Calculations on the band of the bend of CH bonded to two C and Hf (the 3rd highest in wavenumber of 4 such; 6 modes per cell) at the reacting site after the step O-H* + Hf(MeCp)2Me(OMe) → O-Hf(MeCp)2Me* + MeOH on hydroxylated (101) face of α-cristobalite SiO2 with 4.9 OH nm⁻² present as single silanols (supercell cross-section 1.6 nm²) with rev-vdW-DF2 (remark: such values missed their lab check in r2SCAN+rVV10; the product may have lower forms) yield an intensity-weighted ⟨ν̃_harm⟩ of 855 cm^-1.
With PBEsol, we obtain for the band of the bend of SiH bonded to three Si (4 modes per cell) beside the reacting site before the step SiH2Cl2(g) → SiH2Cl* + Cl* (at two bonded surface atoms (bare Si and bare Si)) on otherwise H-covered Si(110) (1.3 nm² cell) an intensity-weighted ⟨ν̃_harm⟩ of 592 cm^-1.